Calculated properties

La<sub>3</sub>Pd<sub>3</sub>Au (space group No. 12) by r2SCAN => orbital-resolved DOS at E<sub>F</sub> for La 5d (eV⁻¹ per La atom) 0.99, orbital-resolved DOS at E<sub>F</sub> for La 4f (eV⁻¹ per La atom) 0.089, orbital-resolved DOS at E<sub>F</sub> for Pd 4d (eV⁻¹ per Pd atom) 0.12, orbital-resolved DOS at E<sub>F</sub> for Au 5d (eV⁻¹ per Au atom) 0.067
La2Ru4Ge3P (space group P4mm) by r2SCAN => orbital-resolved DOS at E<sub>F</sub> for La 5d (eV⁻¹ per La atom) 0.50, orbital-resolved DOS at E<sub>F</sub> for La 4f (eV⁻¹ per La atom) 0.068, orbital-resolved DOS at E<sub>F</sub> for Ru 4d (eV⁻¹ per Ru atom) 0.42, orbital-resolved DOS at E<sub>F</sub> for Ge 4s (eV⁻¹ per Ge atom) 0.027, orbital-resolved DOS at E<sub>F</sub> for Ge 4p (eV⁻¹ per Ge atom) 0.18, orbital-resolved DOS at E<sub>F</sub> for P 3p (eV⁻¹ per P atom) 0.14
Y6PtSe5 (space group C2/m) by r2SCAN => orbital-resolved DOS at E<sub>F</sub> for Y 4d (eV⁻¹ per Y atom) 0.39, orbital-resolved DOS at E<sub>F</sub> for Pt 5d (eV⁻¹ per Pt atom) 0.074, orbital-resolved DOS at E<sub>F</sub> for Se 4p (eV⁻¹ per Se atom) 0.046
Mg<sub>4</sub>Pd<sub>2</sub>Cu (space group No. 166) by r2SCAN => orbital-resolved DOS at E<sub>F</sub> for Pd 4d (eV⁻¹ per Pd atom) 0.11, orbital-resolved DOS at E<sub>F</sub> for Cu 3d (eV⁻¹ per Cu atom) 0.051
NbAlB4 (space group Immm) by r2SCAN => orbital-resolved DOS at E<sub>F</sub> for Nb 4d (eV⁻¹ per Nb atom) 0.61, orbital-resolved DOS at E<sub>F</sub> for Al 3p (eV⁻¹ per Al atom) 0.050, orbital-resolved DOS at E<sub>F</sub> for B 2p (eV⁻¹ per B atom) 0.081
Nb<sub>5</sub>GaSb<sub>2</sub> (space group No. 140) by r2SCAN => orbital-resolved DOS at E<sub>F</sub> for Nb 4d (eV⁻¹ per Nb atom) 0.62, orbital-resolved DOS at E<sub>F</sub> for Ga 4s (eV⁻¹ per Ga atom) 0.010, orbital-resolved DOS at E<sub>F</sub> for Ga 4p (eV⁻¹ per Ga atom) 0.10, orbital-resolved DOS at E<sub>F</sub> for Sb 5s (eV⁻¹ per Sb atom) 0.006, orbital-resolved DOS at E<sub>F</sub> for Sb 5p (eV⁻¹ per Sb atom) 0.078
Zr<sub>2</sub>Fe<sub>3</sub>Si (space group No. 194) by r2SCAN => orbital-resolved DOS at E<sub>F</sub> for Zr 4d (eV⁻¹ per Zr atom) 0.48, orbital-resolved DOS at E<sub>F</sub> for Fe 3d (eV⁻¹ per Fe atom) 0.37, orbital-resolved DOS at E<sub>F</sub> for Si 3p (eV⁻¹ per Si atom) 0.18
YCuSi<sub>3</sub> (space group No. 10) by r2SCAN => orbital-resolved DOS at E<sub>F</sub> for Y 4d (eV⁻¹ per Y atom) 0.21, orbital-resolved DOS at E<sub>F</sub> for Cu 3d (eV⁻¹ per Cu atom) 0.045, orbital-resolved DOS at E<sub>F</sub> for Si 3p (eV⁻¹ per Si atom) 0.12
Co<sub>3</sub>Ni<sub>3</sub>Cu (space group No. 176) by r2SCAN => orbital-resolved DOS at E<sub>F</sub> for Co 3d (eV⁻¹ per Co atom) 0.89, orbital-resolved DOS at E<sub>F</sub> for Ni 3d (eV⁻¹ per Ni atom) 0.90, orbital-resolved DOS at E<sub>F</sub> for Cu 3d (eV⁻¹ per Cu atom) 0.21
Ag3HfBr2F6 (space group C2/m) by r2SCAN => orbital-resolved DOS at E<sub>F</sub> for Ag 4d (eV⁻¹ per Ag atom) 0.67, orbital-resolved DOS at E<sub>F</sub> for Hf 5d (eV⁻¹ per Hf atom) 0.018, orbital-resolved DOS at E<sub>F</sub> for Br 4p (eV⁻¹ per Br atom) 0.85, orbital-resolved DOS at E<sub>F</sub> for F 2p (eV⁻¹ per F atom) 0.055
BaAg<sub>2</sub> (space group No. 191) by r2SCAN => orbital-resolved DOS at E<sub>F</sub> for Ba 5d (eV⁻¹ per Ba atom) 0.47, orbital-resolved DOS at E<sub>F</sub> for Ag 4d (eV⁻¹ per Ag atom) 0.019
Li<sub>4</sub>AlRhO<sub>6</sub> (space group No. 5) by r2SCAN => orbital-resolved DOS at E<sub>F</sub> for Al 3p (eV⁻¹ per Al atom) 0.009, orbital-resolved DOS at E<sub>F</sub> for Rh 4d (eV⁻¹ per Rh atom) 1.14, orbital-resolved DOS at E<sub>F</sub> for O 2p (eV⁻¹ per O atom) 0.17
LaMnCuC (space group No. 129) by r2SCAN => orbital-resolved DOS at E<sub>F</sub> for La 5d (eV⁻¹ per La atom) 0.51, orbital-resolved DOS at E<sub>F</sub> for La 4f (eV⁻¹ per La atom) 0.051, orbital-resolved DOS at E<sub>F</sub> for Mn 3d (eV⁻¹ per Mn atom) 0.36, orbital-resolved DOS at E<sub>F</sub> for Cu 3d (eV⁻¹ per Cu atom) 0.028, orbital-resolved DOS at E<sub>F</sub> for C 2p (eV⁻¹ per C atom) 0.098
Ag3MnF8 (space group R-3) by r²SCAN+U => orbital-resolved DOS at E<sub>F</sub> for Ag 4d (eV⁻¹ per Ag atom) 1.03, orbital-resolved DOS at E<sub>F</sub> for Mn 3d (eV⁻¹ per Mn atom) 0.21, orbital-resolved DOS at E<sub>F</sub> for F 2p (eV⁻¹ per F atom) 0.16
Co<sub>4</sub>Ni<sub>8</sub>Cu (space group No. 12) by r2SCAN => orbital-resolved DOS at E<sub>F</sub> for Co 3d (eV⁻¹ per Co atom) 0.99, orbital-resolved DOS at E<sub>F</sub> for Ni 3d (eV⁻¹ per Ni atom) 0.79, orbital-resolved DOS at E<sub>F</sub> for Cu 3d (eV⁻¹ per Cu atom) 0.16
LaPdAg<sub>2</sub>In<sub>4</sub> (space group No. 166) by r2SCAN => orbital-resolved DOS at E<sub>F</sub> for La 5d (eV⁻¹ per La atom) 0.85, orbital-resolved DOS at E<sub>F</sub> for La 4f (eV⁻¹ per La atom) 0.13, orbital-resolved DOS at E<sub>F</sub> for Pd 4d (eV⁻¹ per Pd atom) 0.20, orbital-resolved DOS at E<sub>F</sub> for Ag 4d (eV⁻¹ per Ag atom) 0.064, orbital-resolved DOS at E<sub>F</sub> for In 5s (eV⁻¹ per In atom) 0.046, orbital-resolved DOS at E<sub>F</sub> for In 5p (eV⁻¹ per In atom) 0.44